According to r2SCAN+rVV10, a surface O atom (bonded to 3 Al, and to Mo of the adsorbate; 0.1 Å below the adsorbate-free surface's top heavy atom; one of 2 alike) beside the adsorbed product of the step MoCl5 → MoCl4* + Cl* on pristine α-Al2O3(0001) (coverage 0.73 per nm²) (remark: the product may have lower forms) has an O-Al bond length (min) of 1.80 Å, a longest O-Al bond distance of 2.05 Å and an oxygen–molybdenum bond distance to the adsorbate of 2.19 Å.